With HSE06 ΔSCF, we obtain for an O atom (bonded to 1 O at 1.44 Å and 2 Hf at 2.14 Å; 2.5 Å from the defect's centre; 1.0 Å into the amorphous HfO2 from the interface) at interstitial O (charge 0; 0.7 Å into the amorphous SiO2 from the interface) in a stack of amorphous HfO2 on amorphous SiO2 (remark: atoms' shifts narrowly missed their lab check; one small model of the interface; includes a wider rearrangement of the stack; atoms move off their sites) an O 1s chemical shift relative to the same atom in the absence of the defect of 1.84 eV.

With harmonic transition-state theory on optB88-vdW//rev-vdW-DF2, we obtain for the reaction AlHF* → AlH* + F* on Al-terminated D023-ZrAl3(110) (remark: the same calculation in rev-vdW-DF2 missed its lab check on barriers) a log10 of the forward rate coefficient in s⁻¹ at 200 °C of 8.5, a log10 of the forward rate coefficient in s⁻¹ at 300 °C of 9.3, a log10 of the forward rate coefficient in s⁻¹ at 400 °C of 9.9 and a log10 of the backward rate constant in site⁻¹ s⁻¹ at 300 °C and unit coverages of 10.6.

Calculations on an interstitial Si atom in ordered Mg0.75Cd0.25Te (space group P-43m) (atomically ordered alloy, each species in equilibrium with its pure elemental phase) with DFT-HSE06 (remark: a lower state may be missing; not checked against measurements) yield a formation energy with the Fermi level at midgap of 3.36 eV, a defect charge state q (EF at midgap) of 1 e, a formation energy (charge +2, Fermi level at VBM) of 0.71 eV, a formation energy (charge +1, Fermi level at VBM) of 1.98 eV, a formation energy (charge 0, Fermi level at VBM) of 3.41 eV and a formation energy (charge -1, Fermi level at VBM) of 5.88 eV.

Calculations on the band of the bend of OH bonded to Si (mixed with the Si-O stretch of OH bonded to Si; motion of the slab's own bonds; one mode per cell) at the reacting site before the step O-H* + Hf(NMe2)4 → O-Hf(NMe2)3* + HNMe2 on Si0.5Ge0.5(100), with OH on each dimer's Si and H on its Ge, on alternate sides of the row (1.2 nm² cell) with DFT-PBEsol (remark: one random arrangement of the alloy) yield a harmonic vibrational wavenumber ν̃ of 857 1/cm.

With RPBE//rev-vdW-DF2, we obtain for cyclo[CH2CH2CH2CH2CH] adsorbed on Si/Ti-terminated C54-TiSi2(131) (axes a < b < c) (remark: the same calculation in rev-vdW-DF2 missed its lab check) a formation energy with CH4(g) and H2(g) as reference states of 4.85 eV.

With DD-PBE0 on HSE06 geometries, we obtain for an interstitial Rh atom in beta-silicon nitride (charge +2, spin 1/2, about Ci symmetry, nucleus: Si with 4 N at 1.70 to 1.78 Å, 2.81 Å from the atom with the most spin, mean of 2 alike) (remark: the isotropic part lacks core polarization) an isotropic part of the ²⁹Si hyperfine tensor of -0.32 MHz and an anisotropic ²⁹Si hyperfine constant b (A∥ = a + 2b) of -0.72 MHz.

With G0W0@r²SCAN + r²SCAN relaxation energies, we obtain for a Ce-for-Al substitution in Al7BN8 (space group Cm) (chemically ordered alloy, 4b site, 4 N neighbors, mean bond length 1.90 Å) (remark: less sure for a partly filled d or f shell; the host's gap may be too narrow; a doubtful quasiparticle; not converged with the cell's size; not checked against measurements) a (+1/0) level relative to the valence band maximum of 3.09 eV.

With rev-vdW-DF2, we obtain for the band of the symmetric P-H stretch of PH2 bonded to Si (one mode per cell) at the reacting site after the step PH3(g) → PH2* + H* (at the two atoms of one dimer (bare Si and bare Si)) on clean Si0.25Ge0.75(001)-2×1 (2.5 nm² cell) (remark: the product may have lower forms) an average length of the bonds undergoing the stretching vibration of 1.438 angstrom.

With r²SCAN+rVV10//rev-vdW-DF2, we obtain for an adlayer of CH3C on Al/Cu-terminated η2-CuAl(001) (axes b < c < a) (lateral cell area: 1.23 nm²) (remark: not checked against measurements; the surface itself rearranges; at best metastable in rev-vdW-DF2) an average formation energy per adsorbate at a coverage of 9.7 nm⁻², relative to gas-phase CH4 and H2 of 3.07 eV.

With rev-vdW-DF2, we obtain for the reaction Ni(dmap)2* → Ni(dmap)* + dmap* on Ni/Si-terminated NiSi(111) precovered with 13.0 Si per nm² (1.54 nm² cell, dmap: 1-dimethylamino-2-propoxide) (remark: this method missed its lab check on clean surfaces' barriers; the surface itself rearranges; the search may have missed a lower arrangement of the layer) a reverse barrier height, Eb,rev, from products at infinite separation on the surface of 3.63 eV.

Calculations on an Er-for-Ge substitution in ordered GeSe0.25S0.75 (space group P-1) (ordered alloy, Wyckoff position 2i, coordinated by 3 S at a mean distance of 2.44 Å, growth conditions minimizing its formation energy, μ_Er = -5.03 eV and μ_Ge = 0 eV referenced to the elemental phases) with r²SCAN+rVV10 with HSE06 band edges + a hydrogenic model with r²SCAN's band mass (remark: the guest's 4f shell is frozen; not checked against measurements) yield a formation energy (charge 0, Fermi level at VBM) of 2.04 eV.

Calculations on Hf_Si close to the HfO2–Si(001) interface (0.4 Å deep in amorphous HfO2, measured from interface 2, the lower (001) face of Si, at a site with 2 O and 2 Si nearest neighbours) with DFT-r2SCAN (remark: one site in one model; includes a wider rearrangement of the stack; not converged with the cell's size; the same calculation in HSE06 missed its lab check) yield an effective correlation energy U for defect charge q = +1 of 0.40 eV.

Calculations on parallel-stacked bilayer GaSe (AbbA AbbA) (under -2% biaxial strain, stacking listed bottom to top, anions in uppercase) with DFT (LDA) (remark: not checked against measurements) yield an E_rel (reference: AbbA BccB stacking) of 51.16 meV per unit cell and an interlayer spacing d (between the facing atomic planes) of 3.833 angstrom.

With r²SCAN+rVV10, we obtain for non-polar orthorhombic (Pbcn) Hf0.5Zr0.5O2 with S on 1.56% of the anion sites (stress-free, one quasi-random Hf16Zr16O63S cell) an average Bader charge of Hf of 2.73 e, an average Bader charge of Zr of 2.69 e, an average Bader charge of O of -1.36 e and an average Bader charge of S of -1.18 e.

With LDA + Kubo-Greenwood on PBEsol geometries, we obtain for random substitution of molybdenum by antimony in Mo (molybdenum) (space group Im-3m) (defect-to-lattice-site ratio 12.0:100, frozen ions, orientationally averaged) a ρ_res of 98.1 micro-ohm cm and a concentration-normalised residual resistivity of the defects of 8.2 μΩ cm per % of sites.

Calculations on the displacement of 2 H2O from [Zr(OH)2(H2O)6]²⁺(aq) by C6H5NO2(aq) to form [Zr(C6H4NO2)(OH)(H2O)5]²⁺(aq) (ligand, in any protonation state: picolinate) with ωB97M-V/SMD//B3LYP-D4 with 12 explicit outer waters (remark: not checked against measurements, and ωB97M-V/SMD's mean absolute error on binding constants is 2.5 log units) yield a log10 equilibrium constant (25 °C) of 4.3 and a ΔG°_rxn(25 °C) of -24.6 kJ/mol.

Calculations on a 3-atom Mn cluster on θ-TaN(0001) terminated by one monolayer of NH in the next N positions (lowest-energy geometry found, no chemical reaction with the support) with r²SCAN+rVV10 (remark: this method missed its lab check; rests on an intact structure that is metastable against reacting with the surface; the program warned about an electronic state; the slab's magnetism may be an artefact; an idealized termination) yield a binding energy per atom relative to isolated adatoms (positive = bound) of -0.46 eV, an energy to remove one atom from the cluster as an isolated adatom of -0.79 eV and a per-atom atomisation energy of the adsorbed cluster into gas-phase atoms, leaving the clean slab of 2.17 eV.

With rev-vdW-DF2 on r²SCAN+rVV10 geometries, we obtain for the reaction Ga-O + HF → Ga-F + H-O of one molecule with one Ga-O bond in Ga2O3 in the amorphous state (for one representative 2.01 Å Ga–O bond, attacked Ga coordinated by 6 O, leaving O by 3 Ga, at 107° and 131° to the breaking bond) (remark: the same calculation in r2SCAN+rVV10 missed its lab check on reaction energies; a learned potential made the glass; other bonds change too; the search is unsure in glasses with a metal; the molecule falls apart with no barrier; the attacked bond doesn't fully break) a product-state energy with the free molecule plus empty glass as the zero of energy (negative = more stable) of -0.09 eV.

Calculations on O_i point defect near the interface of a-HfO2 on a-InGaZnO4 (site 0.7 Å deep on the a-InGaZnO4 side of interface 2, coordination 1 Hf + 1 In + 1 O for q = +1, 2 Hf + 1 In for q = -2) with HISS (remark: one site in one model; shallow levels aren't counted; the defect moves or rebonds away from this site) yield a stable charge state at the VBM of amorphous InGaZnO4 of 1 e and a defect charge state with the Fermi level at the conduction band edge of amorphous InGaZnO4 of -2 e.

Calculations on a surface Hf atom (bonded to 6 O, and to Cl of the adsorbate; 1.3 Å below the adsorbate-free surface's top heavy atom; one of 4 alike) beside reacted GeCl4 (split into Cl3Ge (on Hf and O) and Cl (on Hf)) on clean monoclinic HfO2(-111) surface (at a coverage of 0.76/nm²) with r²SCAN+rVV10 (remark: other products may be lower) yield a shortest Hf–O bond of 2.05 angstrom, a largest bond length d(Hf–O) of 2.20 angstrom and a d(Hf–Cl_ads) of 2.59 angstrom.

With RPBE//r²SCAN+rVV10, we obtain for the reaction GaCl3(g) + NH2* → NH(GaCl2)* + HCl(g) (exchange with a surface group; the two bonds swap partners) at a surface In atom on H-precovered InN(0001), reaction site excepted (θ(H) = 3/4, H adsorbed on a neighbouring In atom, in-plane cell area 1.30 nm²) (remark: not checked against measurements; other bonds change too; the surface rearranged as it relaxed) an E_rxn (separated products vs. separated reactants) of 0.41 eV, a reaction energy excluding product desorption (separated reactants to adsorbed products) of 0.43 eV and a desorption energy of the volatile product of -0.02 eV.

With DFT-HSE06, we obtain for the P-F pair (P_Si–F_O) in ZrSiO4 (zirconium silicate) (space group I4_1/amd) (charge +1, spin 1/2, about Cs symmetry, nucleus: Zr with 7 O at 2.11 to 2.27 Å and 1 F at 2.23 Å, 3.53 Å from the atom with the most spin) (remark: this charge is never the stable one; the isotropic part is numerically unsure by about 3 MHz; the isotropic part lacks core polarization) an a_iso(⁹¹Zr) of -9.78 MHz.

Calculations on the transition state for the gas-phase silylation reaction ReCl5 + Si2H6 → Re(SiH3)Cl4 + SiH3Cl (triplet pathway) with ωB97X-V yield a Re···Cl separation in the bond undergoing cleavage of 2.53 angstrom, a Re-Cl Mayer bond order (breaking bond) of 0.55, a d(Si–Si) of the breaking bond of 2.34 angstrom, a Mayer bond order (MBO) of the Si–Si bond being broken of 0.78, a d(Re–Si) of the forming bond of 2.73 angstrom and a Mayer bond order (MBO) of the Re–Si bond being formed of 0.52.

With ωB97M-V//ωB97X-D3(BJ), we obtain for the gas-phase ion-pair formation e⁻ + MgCp(iPr) → MgCp⁻ + iPr⁺ + e⁻ (remark: not checked against measurements) a minimum energy thermochemically required for the reaction at 0 K of 8.50 eV.